## clean Cu(111), surface Cu atom (bonded to 9 Cu, and to F of the adsorbate; 0.1 Å above the adsorbate-free surface's top heavy atom; one of 2 alike) beside intact adsorbed GaF3, coverage 1.14 × 10¹⁴ cm⁻²
r²SCAN+rVV10 results
smallest bonded Cu–Cu distance: 2.50 Å
longest Cu–Cu bond: 2.60 Å
surface–adsorbate Cu–F bond length: 2.06 Å